BiCo2Zr2Sb (space group P-4m2, tetragonal) by LDA (remark: doubtful: it includes the strain energy of another functional's geometry) => ΔH_mix relative to ZrCoBi (F-43m) and ZrCoSb (F-43m) 2.951 meV atom⁻¹
BiCo4Zr4Sb3 (space group P-43m, cubic) by LDA (remark: doubtful: it includes the strain energy of another functional's geometry) => ΔH_mix relative to ZrCoBi (F-43m) and ZrCoSb (F-43m) 2.357 meV atom⁻¹